Relaxed structures from a DFT study of these cases:
- a Ga vacancy with added 2 H near the interface of SiO2 on the polar faces of GaN
- a Ga vacancy near the interface of SiO2 on the polar faces of GaN

They can include metastable forms and reference structures, such as a clean host or a free molecule. Learned potentials proposed many of the starting structures, and made any amorphous part.

A periodic cell (Ga78H8N75O73Si33, charge +2, net moment 3 μB), relaxed in r2SCAN:
267
Lattice="11.4786 0 0 -0.4415 11.4701 0 0.483 -0.349 25.1699" pbc="T T T"
N 2.308 8.853 0.405
N 8.478 7.226 0.519
N 4.594 11.129 0.584
N 9.397 4.202 0.697
N 3.248 5.736 0.713
N 0.134 6.479 0.694
N 5.413 8.033 0.67
N 1.875 0.457 0.832
N 1.017 3.469 0.84
N 6.288 4.96 0.775
N 10.706 9.569 0.823
N 7.719 10.371 0.837
N 10.308 1.194 0.893
N 7.202 1.956 0.863
N 4.116 2.733 0.9
Ga 1.887 7.069 1.248
Ga 4.066 9.368 1.208
Ga 3.707 0.898 1.321
Ga 8.069 5.465 1.315
Ga 10.28 7.743 1.255
Ga 7.206 8.571 1.329
Ga 1.025 10.088 1.315
Ga 6.761 0.142 1.369
Ga 8.984 2.447 1.434
Ga 2.767 3.993 1.428
Ga 11.143 4.746 1.367
Ga 4.996 6.248 1.406
Ga 0.556 1.707 1.494
Ga 5.883 3.218 1.468
Ga 9.454 10.898 1.492
N 1.9 7.055 3.227
N 10.26 7.784 3.239
N 4.09 9.333 3.205
N 6.753 0.142 3.324
N 3.675 0.911 3.3
N 11.155 4.732 3.319
N 8.076 5.51 3.272
N 4.988 6.275 3.327
N 7.192 8.549 3.278
N 1.021 10.081 3.27
N 0.582 1.686 3.411
N 8.954 2.452 3.382
N 5.869 3.21 3.39
N 2.771 3.984 3.353
N 9.418 10.856 3.412
Ga 3.206 5.778 3.934
Ga 0.125 6.531 3.904
Ga 8.519 7.278 3.94
Ga 5.415 8.072 3.914
Ga 2.341 8.824 3.912
Ga 10.742 9.552 3.944
Ga 4.543 11.106 3.932
Ga 1.913 0.389 3.955
Ga 10.289 1.18 4.023
Ga 7.189 1.922 3.995
Ga 4.092 2.693 3.987
Ga 1.005 3.479 3.994
Ga 9.389 4.246 3.974
Ga 6.325 5.002 3.967
Ga 7.635 10.338 3.96
N 1.897 0.389 5.91
N 7.172 1.926 5.935
N 4.083 2.706 5.94
N 1.001 3.468 5.924
N 9.374 4.251 5.921
N 6.314 5.006 5.911
N 3.218 5.769 5.876
N 0.128 6.527 5.876
N 8.509 7.284 5.899
N 5.422 8.066 5.898
N 2.335 8.833 5.87
N 10.743 9.564 5.897
N 7.632 10.335 5.917
N 4.544 11.111 5.896
N 10.286 1.17 5.969
Ga 3.65 0.908 6.548
Ga 8.939 2.457 6.539
Ga 11.153 4.735 6.534
Ga 4.981 6.277 6.509
Ga 1.904 7.045 6.501
Ga 10.277 7.797 6.538
Ga 7.195 8.557 6.533
Ga 4.09 9.338 6.502
Ga 9.413 10.828 6.544
Ga 6.752 0.139 6.559
Ga 0.595 1.679 6.564
Ga 5.861 3.225 6.554
Ga 2.751 4 6.553
Ga 8.058 5.515 6.594
Ga 1.009 10.092 6.568
N 4.936 6.058 8.444
N 1.931 7.048 8.434
N 6.762 0.134 8.524
N 3.644 0.906 8.503
N 0.608 1.67 8.522
N 8.922 2.452 8.469
N 5.848 3.229 8.506
N 2.713 4.006 8.499
N 11.144 4.714 8.479
N 10.274 7.798 8.493
N 7.288 8.571 8.505
N 4.03 9.392 8.472
N 1.004 10.101 8.55
N 9.429 10.812 8.496
N 8.04 5.511 8.565
H 4.682 8.673 8.778
H 6.392 8.253 8.867
Ga 10.273 1.173 9.022
Ga 0.161 6.516 9.01
Ga 7.173 1.945 9.142
Ga 4.05 2.731 9.072
Ga 9.382 4.214 9.14
Ga 4.548 11.162 9.146
Ga 1.907 0.403 9.232
Ga 0.969 3.455 9.198
Ga 3.18 5.768 9.205
Ga 8.553 7.262 9.223
Ga 2.288 8.795 9.155
Ga 10.74 9.547 9.214
Ga 7.683 10.368 9.192
Ga 6.302 4.971 9.279
N 10.237 1.181 10.899
N 0.238 6.518 10.875
N 3.993 2.756 10.955
N 7.13 1.945 11.089
N 9.361 4.206 11.079
N 3.238 5.766 11.121
N 2.392 8.792 11.088
N 7.745 10.356 11.132
N 4.541 11.143 11.114
N 0.902 3.428 11.222
N 8.517 7.269 11.189
N 1.933 0.407 11.289
N 6.225 4.947 11.274
N 10.794 9.483 11.252
Ga 11.11 4.843 11.626
Ga 4.104 9.368 11.583
Ga 6.807 0.153 11.726
Ga 0.434 1.57 11.722
Ga 8.929 2.414 11.678
Ga 5.725 3.1 11.745
Ga 10.367 7.589 11.698
N 5.481 8.064 11.72
Ga 9.549 10.91 11.7
Ga 3.748 1.05 11.761
Ga 2.717 3.986 11.807
Ga 8.028 5.447 11.794
Ga 1.901 6.999 11.806
Ga 1.094 10.036 11.913
Ga 4.904 6.192 12.041
Ga 7.352 8.628 11.977
O 10.626 6.061 13.065
O 10.952 0.323 13.201
O 4.887 2.027 13.215
H 2.755 3.953 13.331
H 1.696 6.929 13.313
O 8.929 1.988 13.436
O 6.196 11.238 13.448
O 8.18 5.327 13.579
O 1.5 9.746 13.639
O 7.53 8.946 13.757
O 4.821 6.309 13.862
Si 9.823 0.942 14.276
Si 9.606 5.59 14.266
Si 7.095 10.357 14.453
Si 4.961 2.418 14.826
O 8.487 11.16 14.8
O 6.062 3.627 14.88
O 3.189 8.075 14.906
Si 2.391 9.485 14.943
O 10.148 4.247 14.951
O 3.545 10.639 14.953
Si 3.931 6.666 15.177
O 3.511 2.913 15.337
O 2.809 5.49 15.348
O 9.63 6.826 15.307
O 10.596 1.691 15.474
O 5.434 1.186 15.746
O 0.984 3.509 15.692
O 6.095 10.221 15.731
Si 10.897 3.217 15.945
Si 2.494 4.019 15.949
O 7.371 5.828 16.049
Si 4.732 11.068 15.98
Si 6.776 4.303 16.179
O 1.504 9.549 16.276
Si 8.514 6.934 16.463
O 4.78 6.791 16.584
O 7.901 3.28 16.715
O 8.149 8.505 16.667
O 10.457 9.85 16.84
O 5.615 4.436 17.311
O 10.35 3.365 17.478
O 2.631 4.109 17.534
Si 0.453 9.559 17.477
Si 8.983 9.637 17.491
O 4.208 10.786 17.484
O 8.069 10.959 17.684
Si 5.275 5.923 17.889
O 9.114 6.469 17.893
Si 8.823 3.194 18.056
O 0.493 8.131 18.26
O 0.87 10.741 18.518
O 6.605 6.413 18.721
O 8.589 1.805 18.83
Si 2.737 4.881 18.929
Si 4.845 -0.145 18.995
Si 7.976 0.321 18.985
O 4.067 5.811 18.953
O 9.339 9.177 19.012
O 6.38 0.334 19.123
O 8.356 4.347 19.106
Si 8.14 5.954 19.084
O 3.926 1.182 19.214
O 1.459 5.824 19.215
Si 0.974 7.321 19.576
Si 1.122 -0.145 20.018
O 2.861 3.672 19.977
O 4.009 10.115 20.032
O 1.51 1.423 20.126
Si 2.991 2.089 20.183
O 2.229 8.113 20.228
O 8.084 11.061 20.336
Si 9.37 10.09 20.356
O 8.602 6.586 20.496
O 10.642 11.076 20.482
O 11.226 7.172 20.645
Si 2.831 9.436 20.929
O 1.663 10.554 21.054
Si 9.768 7.374 21.295
O 9.417 8.946 21.486
O 3.706 2.054 21.636
O 5.484 0.083 22.286
O 3.221 9.006 22.47
Si 4.658 1.385 22.69
O 9.718 6.789 22.844
O 5.869 2.285 23.364
O 5.694 8.946 23.368
O 11.134 4.529 23.521
O 1.176 7.573 23.455
O 9.743 2.22 23.637
O 4.989 4.34 23.572
O 8.47 4.486 23.582
O 2.38 4.95 23.562
O 1.101 1.184 23.717
O 6.999 6.518 23.672
O 4.36 6.801 23.727
O 7.772 -0.248 23.802
O 8.247 8.622 23.837
Si 2.256 8.699 23.757
O 9.897 10.633 23.809
Ga 5.592 10.683 23.788
O 3.683 0.85 23.897
Ga 0.814 5.845 23.906
O 1.504 10.146 23.882
Si 9.845 3.76 24.047
Ga 6.735 4.485 24.007
Si 8.589 7.062 23.956
Ga 10.833 0.88 24.086
Si 3.811 5.314 24.102
Si 5.742 7.565 24.08
Si 2.241 0.218 24.247
Si 8.433 10.165 24.236
H 7.71 1.573 25.008
H 1.501 3.069 24.986
H 11.136 9.346 24.977
H 4.666 2.424 25.055

A periodic cell (Ga78H8N75O73Si33, charge +2, net moment 3 μB), relaxed in r2SCAN:
267
Lattice="11.4786 0 0 -0.4415 11.4701 0 0.483 -0.349 25.1699" pbc="T T T"
N 2.308 8.85 0.406
N 8.478 7.224 0.521
N 4.594 11.127 0.584
N 9.396 4.202 0.699
N 3.248 5.734 0.716
N 0.134 6.478 0.696
N 5.413 8.031 0.671
N 1.875 0.455 0.833
N 1.017 3.467 0.843
N 6.288 4.96 0.777
N 10.707 9.567 0.824
N 7.719 10.37 0.837
N 10.308 1.193 0.894
N 7.201 1.956 0.863
N 4.117 2.732 0.902
Ga 4.066 9.366 1.208
Ga 3.708 0.896 1.32
Ga 8.067 5.464 1.319
Ga 1.887 7.066 1.25
Ga 10.279 7.741 1.256
Ga 7.205 8.57 1.33
Ga 1.025 10.086 1.316
Ga 6.762 0.142 1.366
Ga 8.983 2.446 1.435
Ga 2.767 3.992 1.432
Ga 11.142 4.745 1.369
Ga 4.996 6.247 1.409
Ga 0.557 1.706 1.494
Ga 5.883 3.218 1.471
Ga 9.455 10.897 1.492
N 1.9 7.051 3.231
N 10.259 7.782 3.241
N 4.091 9.331 3.205
N 6.755 0.143 3.321
N 3.675 0.908 3.3
N 11.154 4.731 3.321
N 8.073 5.51 3.277
N 4.987 6.274 3.33
N 7.191 8.549 3.279
N 1.022 10.077 3.272
N 0.583 1.684 3.412
N 8.955 2.451 3.383
N 5.869 3.21 3.393
N 2.771 3.982 3.356
N 9.421 10.855 3.412
Ga 3.207 5.774 3.941
Ga 0.124 6.529 3.906
Ga 8.517 7.278 3.942
Ga 5.415 8.071 3.917
Ga 2.343 8.82 3.911
Ga 10.744 9.55 3.946
Ga 4.545 11.104 3.929
Ga 1.914 0.386 3.955
Ga 10.289 1.18 4.023
Ga 7.189 1.922 3.995
Ga 4.092 2.69 3.987
Ga 1.003 3.477 3.995
Ga 9.387 4.246 3.976
Ga 6.322 5.002 3.975
Ga 7.637 10.339 3.959
N 1.899 0.384 5.912
N 7.174 1.928 5.935
N 4.082 2.7 5.941
N 0.997 3.465 5.925
N 9.371 4.253 5.922
N 6.306 5.007 5.92
N 3.219 5.762 5.884
N 0.125 6.526 5.879
N 8.505 7.286 5.902
N 5.424 8.059 5.9
N 2.339 8.825 5.869
N 10.746 9.562 5.9
N 7.636 10.339 5.914
N 4.551 11.111 5.891
N 10.287 1.171 5.968
Ga 3.654 0.9 6.546
Ga 8.94 2.458 6.54
Ga 11.15 4.734 6.536
Ga 4.974 6.269 6.528
Ga 1.903 7.039 6.502
Ga 10.273 7.796 6.541
Ga 7.193 8.565 6.534
Ga 4.101 9.331 6.504
Ga 9.418 10.829 6.543
Ga 6.756 0.141 6.559
Ga 0.597 1.674 6.564
Ga 5.859 3.221 6.557
Ga 2.748 3.992 6.553
Ga 8.053 5.516 6.595
Ga 1.016 10.084 6.568
N 1.924 7.035 8.435
N 3.96 9.479 8.438
N 6.774 0.145 8.524
N 3.645 0.905 8.503
N 0.613 1.664 8.523
N 8.923 2.456 8.469
N 5.845 3.233 8.507
N 2.71 3.995 8.497
N 11.14 4.712 8.48
N 4.944 6.182 8.496
N 10.255 7.797 8.497
N 7.275 8.606 8.505
N 9.447 10.819 8.495
N 8.024 5.516 8.565
N 1.012 10.091 8.553
H 5.102 7.123 8.851
H 6.339 8.415 8.856
Ga 10.278 1.18 9.024
Ga 0.149 6.515 9.011
Ga 7.171 1.957 9.142
Ga 4.053 2.732 9.076
Ga 9.374 4.22 9.139
Ga 1.91 0.396 9.236
Ga 0.969 3.451 9.197
Ga 3.17 5.743 9.2
Ga 8.521 7.272 9.226
Ga 2.306 8.771 9.163
Ga 10.741 9.54 9.22
Ga 7.701 10.389 9.192
Ga 4.569 11.172 9.155
Ga 6.278 4.971 9.266
N 10.238 1.182 10.9
N 0.234 6.518 10.875
N 3.991 2.752 10.957
N 7.13 1.947 11.09
N 9.357 4.208 11.078
N 3.234 5.758 11.118
N 2.393 8.784 11.094
N 7.749 10.36 11.134
N 4.547 11.144 11.119
N 0.9 3.426 11.222
N 8.511 7.27 11.19
N 1.935 0.403 11.29
N 6.217 4.947 11.268
N 10.794 9.481 11.254
Ga 11.106 4.842 11.624
Ga 4.112 9.362 11.556
Ga 6.813 0.157 11.731
Ga 0.435 1.568 11.724
Ga 8.928 2.416 11.679
Ga 5.724 3.1 11.746
Ga 10.362 7.587 11.697
N 5.485 8.057 11.707
Ga 9.552 10.911 11.704
Ga 3.75 1.046 11.767
Ga 2.714 3.982 11.811
Ga 8.02 5.446 11.79
Ga 1.899 6.99 11.807
Ga 1.096 10.031 11.915
Ga 4.9 6.187 12.042
Ga 7.35 8.63 11.977
O 10.621 6.06 13.064
O 10.955 0.325 13.202
O 4.883 2.025 13.217
H 2.75 3.942 13.334
H 1.692 6.921 13.314
O 8.93 1.986 13.437
O 6.201 11.249 13.454
O 8.174 5.326 13.576
O 1.493 9.744 13.643
O 7.523 8.949 13.757
O 4.817 6.309 13.861
Si 9.824 0.942 14.277
Si 9.599 5.589 14.263
Si 7.095 10.361 14.455
Si 4.956 2.417 14.828
O 8.492 11.158 14.802
O 6.058 3.626 14.881
O 3.184 8.073 14.907
Si 2.388 9.484 14.944
O 10.141 4.247 14.951
O 3.544 10.636 14.951
Si 3.928 6.666 15.177
O 3.506 2.912 15.34
O 2.807 5.488 15.349
O 9.624 6.826 15.304
O 10.595 1.692 15.476
O 5.43 1.186 15.749
O 0.98 3.512 15.691
O 6.095 10.223 15.732
Si 10.893 3.219 15.945
Si 2.49 4.018 15.95
O 7.367 5.828 16.048
Si 4.729 11.067 15.981
Si 6.772 4.302 16.18
O 1.505 9.552 16.278
Si 8.51 6.934 16.462
O 4.778 6.792 16.584
O 7.897 3.28 16.715
O 8.148 8.505 16.668
O 10.457 9.848 16.841
O 5.612 4.436 17.311
O 10.346 3.366 17.478
O 2.627 4.108 17.535
Si 0.453 9.559 17.478
Si 8.983 9.636 17.491
O 4.205 10.785 17.484
O 8.07 10.959 17.684
Si 5.272 5.923 17.888
O 9.111 6.469 17.892
Si 8.819 3.194 18.056
O 0.494 8.13 18.26
O 0.869 10.74 18.521
O 6.601 6.413 18.72
O 8.586 1.805 18.83
Si 2.735 4.88 18.93
Si 4.844 -0.149 18.996
Si 7.976 0.321 18.985
O 4.064 5.811 18.952
O 9.339 9.177 19.013
O 6.379 0.33 19.123
O 8.352 4.347 19.106
Si 8.137 5.954 19.084
O 3.927 1.179 19.218
O 1.456 5.822 19.218
Si 0.972 7.319 19.578
Si 1.123 -0.146 20.021
O 2.862 3.67 19.977
O 4.009 10.11 20.032
O 1.51 1.421 20.13
Si 2.992 2.087 20.185
O 2.227 8.11 20.23
O 8.085 11.062 20.336
Si 9.37 10.09 20.357
O 8.599 6.586 20.495
O 10.643 11.074 20.486
O 11.223 7.172 20.645
Si 2.831 9.433 20.93
O 1.664 10.552 21.056
Si 9.765 7.373 21.295
O 9.413 8.945 21.487
O 3.707 2.055 21.638
O 5.481 0.081 22.287
O 3.222 9.003 22.471
Si 4.659 1.384 22.692
O 9.717 6.787 22.844
O 5.87 2.283 23.366
O 5.695 8.943 23.369
O 11.134 4.528 23.523
O 1.175 7.572 23.456
O 9.743 2.22 23.64
O 4.988 4.337 23.575
O 8.47 4.485 23.585
O 2.379 4.948 23.564
O 1.1 1.183 23.718
O 6.998 6.516 23.673
O 4.36 6.798 23.729
O 7.772 -0.251 23.803
O 8.247 8.62 23.839
Si 2.256 8.697 23.758
O 9.897 10.632 23.81
Ga 5.592 10.68 23.787
O 3.683 0.851 23.899
Ga 0.814 5.844 23.908
O 1.505 10.144 23.883
Si 9.844 3.759 24.05
Ga 6.734 4.482 24.01
Si 8.589 7.059 23.957
Ga 10.833 0.879 24.087
Si 3.811 5.312 24.105
Si 5.742 7.562 24.081
Si 2.241 0.217 24.248
Si 8.433 10.162 24.237
H 7.708 1.575 25.008
H 1.502 3.068 24.988
H 11.137 9.344 24.978
H 4.667 2.424 25.057

A periodic cell (Ga78H8N75O73Si33, charge +2, net moment 3 μB), relaxed in r2SCAN:
267
Lattice="11.4786 0 0 -0.4415 11.4701 0 0.483 -0.349 25.1699" pbc="T T T"
N 2.307 8.849 0.408
N 8.478 7.223 0.521
N 4.594 11.126 0.585
N 9.397 4.199 0.7
N 3.248 5.733 0.716
N 0.134 6.476 0.697
N 5.412 8.03 0.671
N 1.875 0.454 0.836
N 1.017 3.466 0.844
N 6.287 4.958 0.776
N 10.707 9.566 0.825
N 7.72 10.369 0.838
N 10.308 1.192 0.895
N 7.202 1.955 0.863
N 4.116 2.731 0.903
Ga 4.066 9.366 1.208
Ga 3.708 0.895 1.322
Ga 8.068 5.461 1.317
Ga 1.887 7.065 1.251
Ga 10.28 7.74 1.256
Ga 7.206 8.569 1.329
Ga 1.025 10.085 1.318
Ga 6.761 0.141 1.366
Ga 8.984 2.444 1.436
Ga 2.767 3.99 1.432
Ga 11.143 4.743 1.37
Ga 4.996 6.245 1.409
Ga 0.557 1.704 1.497
Ga 5.884 3.216 1.47
Ga 9.455 10.896 1.493
N 1.901 7.05 3.231
N 10.261 7.781 3.241
N 4.091 9.331 3.206
N 6.754 0.142 3.322
N 3.675 0.908 3.302
N 11.155 4.73 3.322
N 8.075 5.506 3.274
N 4.988 6.272 3.33
N 7.192 8.547 3.278
N 1.021 10.077 3.274
N 0.583 1.683 3.415
N 8.956 2.449 3.385
N 5.869 3.208 3.392
N 2.772 3.98 3.357
N 9.421 10.854 3.413
Ga 3.207 5.774 3.94
Ga 0.125 6.528 3.908
Ga 8.518 7.275 3.938
Ga 5.415 8.071 3.913
Ga 2.343 8.819 3.913
Ga 10.743 9.548 3.948
Ga 4.545 11.104 3.931
Ga 1.914 0.385 3.958
Ga 10.289 1.177 4.027
Ga 7.189 1.92 3.996
Ga 4.093 2.689 3.989
Ga 1.005 3.475 3.997
Ga 9.389 4.244 3.977
Ga 6.325 4.999 3.972
Ga 7.636 10.338 3.957
N 1.899 0.383 5.914
N 7.174 1.925 5.937
N 4.083 2.701 5.942
N 1 3.464 5.928
N 9.374 4.25 5.923
N 6.312 5.002 5.916
N 3.219 5.763 5.882
N 0.127 6.525 5.88
N 8.508 7.279 5.895
N 5.421 8.056 5.899
N 2.339 8.827 5.871
N 10.744 9.561 5.903
N 7.633 10.339 5.911
N 4.55 11.11 5.894
N 10.287 1.167 5.973
Ga 3.653 0.901 6.549
Ga 8.94 2.456 6.543
Ga 11.153 4.733 6.537
Ga 4.978 6.26 6.517
Ga 1.905 7.041 6.503
Ga 10.272 7.794 6.541
Ga 7.189 8.557 6.524
Ga 4.1 9.33 6.508
Ga 9.413 10.825 6.548
Ga 6.756 0.139 6.562
Ga 0.597 1.674 6.568
Ga 5.861 3.22 6.558
Ga 2.75 3.993 6.557
Ga 8.056 5.514 6.595
Ga 1.014 10.085 6.571
N 1.929 7.041 8.435
N 3.951 9.49 8.441
N 6.771 0.15 8.528
N 3.643 0.912 8.506
N 0.613 1.668 8.526
N 8.924 2.455 8.472
N 5.847 3.239 8.509
N 2.721 4.013 8.501
N 11.145 4.711 8.482
N 4.97 6.207 8.483
N 10.265 7.795 8.5
N 7.401 8.622 8.462
N 9.437 10.815 8.503
N 8.033 5.508 8.566
N 1.006 10.095 8.557
H 5.186 7.166 8.753
Ga 10.276 1.183 9.03
Ga 0.16 6.509 9.016
Ga 7.171 1.961 9.147
Ga 4.054 2.739 9.079
Ga 9.381 4.216 9.144
Ga 1.91 0.4 9.241
Ga 0.979 3.456 9.2
Ga 3.193 5.767 9.201
Ga 8.532 7.253 9.242
Ga 2.297 8.778 9.168
Ga 10.738 9.54 9.227
Ga 7.678 10.389 9.215
Ga 4.567 11.182 9.159
Ga 6.283 4.977 9.267
H 5.622 7.944 10.469
N 10.242 1.185 10.905
N 0.239 6.52 10.879
N 3.993 2.758 10.96
N 7.131 1.953 11.095
N 9.363 4.208 11.081
N 3.246 5.768 11.119
N 2.392 8.79 11.1
N 4.549 11.155 11.123
N 0.907 3.43 11.224
N 8.517 7.27 11.202
N 7.75 10.366 11.152
N 1.937 0.406 11.296
N 6.221 4.955 11.27
N 10.795 9.483 11.259
N 5.511 8.051 11.482
Ga 4.121 9.365 11.524
Ga 11.112 4.843 11.629
Ga 6.813 0.165 11.746
Ga 0.44 1.574 11.727
Ga 8.931 2.417 11.684
Ga 5.725 3.109 11.749
Ga 10.368 7.588 11.706
Ga 9.554 10.915 11.71
Ga 3.752 1.053 11.774
Ga 2.722 3.993 11.81
Ga 8.025 5.444 11.797
Ga 1.905 6.992 11.811
Ga 1.097 10.035 11.924
Ga 7.348 8.631 11.991
Ga 4.91 6.206 12.058
O 10.625 6.059 13.069
O 10.954 0.327 13.207
O 4.884 2.027 13.218
H 2.757 3.956 13.334
H 1.693 6.919 13.317
O 8.922 1.979 13.439
O 6.183 11.234 13.461
O 8.179 5.318 13.581
O 1.48 9.741 13.653
O 7.49 8.931 13.767
O 4.821 6.314 13.861
Si 9.818 0.936 14.281
Si 9.604 5.586 14.268
Si 7.085 10.348 14.461
Si 4.956 2.419 14.831
O 8.485 11.147 14.793
O 6.062 3.623 14.881
O 3.19 8.074 14.898
Si 2.388 9.48 14.946
O 10.146 4.242 14.953
O 3.538 10.638 14.954
Si 3.931 6.661 15.17
O 3.507 2.918 15.338
O 9.627 6.823 15.307
O 2.798 5.493 15.353
O 10.586 1.687 15.481
O 0.981 3.502 15.694
O 6.09 10.225 15.745
O 5.425 1.187 15.752
Si 10.893 3.212 15.949
Si 2.488 4.022 15.951
O 7.368 5.828 16.049
Si 4.723 11.068 15.984
Si 6.773 4.302 16.18
O 1.51 9.54 16.285
Si 8.51 6.934 16.463
O 4.776 6.789 16.581
O 7.899 3.281 16.716
O 8.149 8.505 16.668
O 10.461 9.845 16.841
O 5.612 4.435 17.31
O 10.347 3.364 17.481
O 2.624 4.105 17.536
Si 0.455 9.553 17.481
Si 8.986 9.636 17.491
O 4.195 10.787 17.487
O 8.076 10.961 17.683
Si 5.27 5.923 17.885
O 9.11 6.469 17.893
Si 8.819 3.194 18.058
O 0.491 8.126 18.265
O 0.871 10.736 18.523
O 6.6 6.413 18.719
O 8.583 1.805 18.832
Si 2.736 4.879 18.931
Si 4.843 -0.15 18.998
Si 7.977 0.319 18.984
O 4.064 5.811 18.951
O 9.34 9.176 19.013
O 6.38 0.323 19.12
O 8.351 4.347 19.108
Si 8.135 5.954 19.084
O 3.931 1.18 19.225
O 1.457 5.819 19.223
Si 0.972 7.316 19.581
Si 1.123 -0.147 20.021
O 2.865 3.67 19.979
O 4.009 10.109 20.034
O 1.51 1.421 20.126
Si 2.991 2.087 20.188
O 2.224 8.111 20.234
O 8.085 11.061 20.336
Si 9.37 10.089 20.357
O 8.596 6.586 20.496
O 10.643 11.073 20.486
O 11.222 7.168 20.648
Si 2.83 9.433 20.932
O 1.665 10.554 21.058
Si 9.764 7.372 21.295
O 9.414 8.944 21.488
O 3.697 2.051 21.645
O 5.482 0.082 22.287
O 3.22 9.004 22.474
Si 4.656 1.383 22.693
O 9.715 6.785 22.844
O 5.867 2.283 23.366
O 5.694 8.942 23.37
O 11.133 4.526 23.523
O 1.174 7.571 23.459
O 9.743 2.217 23.64
O 4.988 4.338 23.574
O 8.47 4.482 23.586
O 2.379 4.946 23.566
O 1.102 1.182 23.721
O 6.998 6.515 23.674
O 4.358 6.798 23.73
O 7.772 -0.251 23.804
O 8.246 8.619 23.84
Si 2.255 8.697 23.76
O 9.898 10.631 23.811
Ga 5.591 10.68 23.787
O 3.685 0.844 23.902
Ga 0.814 5.843 23.908
O 1.502 10.142 23.886
Si 9.845 3.757 24.05
Ga 6.734 4.482 24.009
Si 8.588 7.059 23.957
Ga 10.834 0.877 24.088
Si 3.81 5.311 24.105
Si 5.741 7.561 24.082
Si 8.433 10.162 24.238
Si 2.241 0.214 24.251
H 7.711 1.574 25.009
H 1.501 3.066 24.99
H 11.138 9.343 24.979
H 4.666 2.422 25.058
